## the gas-phase protolysis ZrF4 + HCl → ZrClF3 + HF
ωB97M-V//ωB97X-D3(BJ) results
ratio of the Eckart tunneling-corrected to the uncorrected rate constant for the highest TS at 100 °C: 1
ratio of the Eckart tunneling-corrected to the uncorrected rate constant for the highest TS at 200 °C: 1
ratio of the Eckart tunneling-corrected to the uncorrected rate constant for the highest TS at 300 °C: 1
ratio of the Eckart tunneling-corrected to the uncorrected rate constant for the highest TS at 400 °C: 1

## gas-phase reaction Hf(N(CH3)2)4 + cyclo[CH2SiH2CH2SiH2] → Hf(CH2SiH2CH2SiH2N(CH3)2)(N(CH3)2)3, second reactant: a molecular model of a carbosilane ring of two Si; surface modeled: a low-k organosilicate
ωB97M-V//ωB97X-D3(BJ) results
remark: another of the model's groups binds in the highest saddle, which may lie too low
ratio of the Eckart tunneling-corrected to the uncorrected rate constant for the highest TS at 100 °C: 1
ratio of the Eckart tunneling-corrected to the uncorrected rate constant for the highest TS at 200 °C: 1
ratio of the Eckart tunneling-corrected to the uncorrected rate constant for the highest TS at 300 °C: 1
ratio of the Eckart tunneling-corrected to the uncorrected rate constant for the highest TS at 400 °C: 1

## TiCl4 + CH3CH(CH3)OH → Ti(CH3CH(CH3)O)Cl3 + HCl (protonolysis, gas phase)
ωB97M-V//ωB97X-D3(BJ) results
ratio of the Eckart tunneling-corrected to the uncorrected rate constant for the highest TS at 100 °C: 1.6
ratio of the Eckart tunneling-corrected to the uncorrected rate constant for the highest TS at 200 °C: 1.3
ratio of the Eckart tunneling-corrected to the uncorrected rate constant for the highest TS at 300 °C: 1.2
ratio of the Eckart tunneling-corrected to the uncorrected rate constant for the highest TS at 400 °C: 1.2

## gas-phase formation of Ta(CH3O)Br4 and HBr from TaBr5 and CH3OH by protonolysis
ωB97M-V//ωB97X-D3(BJ) results
ratio of the Eckart tunneling-corrected to the uncorrected rate constant for the highest TS at 100 °C: 1
ratio of the Eckart tunneling-corrected to the uncorrected rate constant for the highest TS at 200 °C: 1
ratio of the Eckart tunneling-corrected to the uncorrected rate constant for the highest TS at 300 °C: 1
ratio of the Eckart tunneling-corrected to the uncorrected rate constant for the highest TS at 400 °C: 1